Q: What does r²SCAN+SOC give for a Nb substitutional on Ta (site 2 of 4) in Ta7Mo (P2/m) (1-in-28 replacement)?
A: The substitution energy is 0.03 eV.

Task: estimate the DFT-HSE06 result for an In substitutional on Zn in RbLiZnO2 (C2/m) (1-in-6 replacement).
Answer: substitution energy 1.86 eV

Task: estimate the SevenNet-0 (machine-learned potential) result for a Sb substitutional on S (next to 3 Cu and 1 Ge) in copper germanium sulfide (Imm2) (1-in-15 replacement).
Answer: substitution energy 1.42 eV

Task: estimate the r²SCAN+SOC result for a Ba substitutional on Ta in tantalum diboride (P-3m1) (1-in-18 replacement).
Answer: substitution energy 7.56 eV